DFT results

r2SCAN predicts that a Zn atom (bonded to 4 O; 3.74 Å from the defect) at interstitial H (charge -1; as H on metal; nearest metals Zn at 1.6 Å, Zn at 2.4 Å, Zn at 2.4 Å, Zn at 2.7 Å and Zn at 3.2 Å) in amorphous InZnO_x (In/Zn = 1/3) (remark: such values missed their lab check; a learned potential made the glass; usually not the lowest form at this charge; includes a lasting rearrangement of the glass) has a quadrupole coupling C_Q of ⁶⁷Zn of -13.7 MHz and a field-gradient asymmetry η of 0.49.
r2SCAN-D4//ωB97X-D3(BJ) gives the homogeneous gas reaction in which NbI₅ and SiH(CH₃)₃ swap ligands to yield NbHI₄ and SiI(CH₃)₃ (remark: not checked against measurements) an activation enthalpy at 298 K (from separated reactants, singlet path) of 41.2 kJ/mol.
r2SCAN gives a Ga atom (bonded to 4 O; 3.59 Å from the defect) at interstitial H (charge -1; as H on metal; nearest metals Zn at 1.7 Å, Zn at 1.8 Å, Zn at 2.8 Å, Zn at 3.3 Å and Zn at 3.4 Å) in amorphous GaZnO_x (Ga/Zn = 1/5) (remark: such values missed their lab check; a learned potential made the glass; usually not the lowest form at this charge) a quadrupole coupling C_Q of ⁷¹Ga of 7.8 MHz and a field-gradient asymmetry η of 0.34.
DD-r2SCAN gives an As_Ge-Si_Ge pair in rutile GeO₂ (space group P4₂/mnm, #136) (in its lowest form at each charge) (remark: its two charges lie on unlike sites or axes; not checked against measurements) a transition level above valence band (+1/-1) of 4.48 eV, a pressure coefficient of the transition level's height above the valence band (+1/-1) of 34 meV/GPa and a pressure coefficient of the transition level's depth below the conduction band (+1/-1) of 18 meV/GPa.
HSE06 gives interstitial Ag in monoclinic HfO2 (space group P21/c) (charge +2, spin 1/2, about Ci symmetry, nucleus: Hf with 7 O at 2.04 to 2.22 Å, 2.99 Å from the atom with the most spin, mean of 2 alike) a net spin on the atom (in its Voronoi cell) of -0.006 electrons and a net d spin on the atom (in its PAW sphere) of -0.005 electrons.
ωB97M-V/C-PCM//B3LYP-D4 predicts that the reaction Si(OH)₃-OGa(OH)₂(H₂O) + H2O assisted by H₃PO₄ (aqueous Si–O cleavage, Ga silicate cluster model) (3 further explicit waters, etchant at 1 mol/L, associative path) (remark: this method missed its lab check; B3LYP-D4 and ωB97M-V disagree, so the saddle may be misplaced; the metal has fewer neighbors than in many solids, so may react far more easily than its film; the metal may hold too few waters; forms with a further bridge, which can be much lower, were left out) has a Gibbs energy barrier at 25 °C (largest rise from the reactants or any minimum reached first) of 62.7 kJ/mol and a log10 of the Eyring rate per bond in s⁻¹ (25 °C, 1 mol/L of etchant) of 1.8.
r2SCAN-D4/SMD//B3LYP-D4 gives the Si(OH)₃-Ge(SiH₃)₃ + HO₂⁻ reaction in aqueous solution (Si–Ge bond oxidation, SiGe cluster model) (3 further explicit waters, etchant at 1 mol/L, an alternative to the lowest path found, multistep oxidation) (remark: this method missed its lab check; ωB97M-V's barriers for Ge and SiGe are far above those from measured etch rates) a Gibbs energy barrier at 25 °C (largest rise from the reactants or any minimum reached first) of 36.1 kJ/mol.
rev-vdW-DF2 gives the band of the O-H stretch of hydrogen-bonded OH bonded to two Al and Hf (the lower in wavenumber of 2 such; one mode per cell) at the reacting site after the step O-H* + Hf(OMe)4 → O-Hf(OMe)3* + MeOH on hydroxylated α-Al₂O₃(0001) slab bearing 15.3 bridging OH per square nanometer of surface (1.4 nm² cell) (remark: the product may have lower forms) a mean length of the stretching bonds of 0.984 Å.